Calculated properties

Calculations on Mg4ZnS2Se3 in Imm2 with GGA-PBEsol yield a calculated minimum direct band gap of 2.433 eV.